formula, space group, system, method, remark, result
Ba4AgAuO6, #63, 20 GPa, PBEsol, doubtful: the result may have an error that comes from the set-up or the analysis, mean electron effective mass 0.61 m_e
Ti5MoCo4, #123, (001) plane strained biaxially by +1.5%, r2SCAN, -, "density of states within about 0.2 eV of the Fermi level 0.980 states/eV per atom; energy relative to the unstrained cell 6.098 meV/atom; mean in-plane stress, positive in tension 5.381 GPa"
CrPt12, #204, -, PBEsol, not the ground state, lowest optical phonon at the zone centre (negative if imaginary) 65.97 cm⁻¹
Mn2Fe3In4, #164, 12 GPa, PBEsol, -, calculated band gap 0.00 eV